Calculations on Li<sub>7</sub>Fe<sub>6</sub>O<sub>13</sub> in P1 with HSE06 yield a magnetization M of 0.0 μ_B/atom.